HSE06 run on rhombohedral Mg2AsCl in #160 finished: calculated direct gap Eg,dir = 0.640 eV
SCAN run on monoclinic Hf3Nb3CrN7 in #8 finished: DOS within ~0.4 eV of EF = 0.231 states/eV per atom
PBEsol run on cubic K3SbO3 in #217 finished: CBM effective mass = 1.94 m_0
PBE run on monoclinic PbGe5 in #4, (001) in-plane biaxial strain of +2% finished: atomic volume = 25 A^3/atom
r2SCAN run on monoclinic ordered ZnSe0.4Te0.6 in #12 finished: ΔHf = -0.3 eV/atom
SCAN run on LuInGa2O6 in P-3m1 finished: CBM effective mass = 0.30 m_0
PBE run on rhombohedral Pb2BiTaO6 in #148, [11-20] axis strained uniaxially by -2% (remark: doubtful) finished: direction-averaged hole mass mh (harmonic mean) = 0.488 m_0
PBE+D3(BJ) run on B2NP in P-4m2 finished: elastic constant C13 = 108.5 GPa, elastic constant C33 = 507.9 GPa, elastic constant C44 = 254.0 GPa, VRH Poisson's ratio = 0.131, empirically estimated Vickers hardness = 33.38 GPa, polycrystalline longitudinal sound velocity = 12.73 km/s
LDA run on rhombohedral MgAl2SnO6 in #155, P = 12 GPa finished: calculated bandgap energy = 1.8 eV
PBE run on HfSnO4 in P21212 (remark: doubtful: the cells may differ in a second way, such as a distortion that only some of them made, so their differences needn't come from the stated change) finished: calculated bandgap energy = 3.1 eV
PET-OMat-S (machine-learned potential) run on tetragonal lead hafnate in #99, [001] axis strained uniaxially by +0.8% finished: total energy per atom referenced to zero strain = 0.383 meV atom⁻¹, axial stress under uniaxial loading (tensile positive) = 1.024 GPa
PET-MAD-S 1.6 (machine-learned potential) run on rhombohedral ordered CdSe0.5Te0.5 in #166, (0001) in-plane biaxial strain of +1.2% finished: atomic volume = 26 A^3/atom
PBE run on tetragonal CuSiP2 in #122, (001) in-plane biaxial strain of -1.2% finished: out-of-plane strain normal to (001) = 1.472 %
PBEsol run on monoclinic Co2PtNi in #12 finished: total magnetic moment per atom = 1.1 μ_B/atom
PET-OMat-S (machine-learned potential) run on Mg5In3 in P3m1 finished: elastic constant C11 = 47.22 GPa, elastic constant C12 = 23.18 GPa, elastic constant C13 = 25.63 GPa, elastic constant C33 = 61.94 GPa, elastic constant C44 = 0.34 GPa
rev-vdW-DF2 run on PbSnS2 in P21/m finished: relative energy vs. Pmc21 ordering = 11.01 meV atom⁻¹